Formula; System; Method; Electron affinity [eV]
cadmium chloride (CdCl2); 2D sheet, two layers, turned 180°, Cl over Cl; rev-vdW-DF2; 4.50
tungsten disulfide (WS2); 2D sheet, two layers, parallel, S over S; RPBE; 3.68